Compound, Case, Method, Remark, Intensity-weighted average harmonic wavenumber [1/cm], Harmonic frequency of the deuterated isotopologue (D replacing H) [1/cm]
"Ir(111), with a quarter layer of O in fcc hollows (2×2)", "band of the bend of CH bonded to two C and Ru (mixed with the C-C stretch of CH bonded to two C and Ru; the 4th highest in wavenumber of 6 such; 2 modes per cell) at the reacting site after the step RuCp2 → Ru(C5H5)* + C5H5*, 1.0 nm² cell", r²SCAN+rVV10, such values missed their lab check in r2SCAN+rVV10; the product may have lower forms, 1014, 777